Formula & System & Theory & Remark & E$_{seg}$ vs. substitutional solute in bulk TiN (E$_{seg}$ < 0: segregation favored) [eV] \\
\hline
substitutional Si at the Ti site of the Σ5 (310)[001] CSL symmetric tilt boundary in rock-salt TiN & Ti substitutional site, 1.1 Å off the boundary plane, 1 solute/0.57 nm² & DFT (r2SCAN) & not checked against measurements & -0.22 \\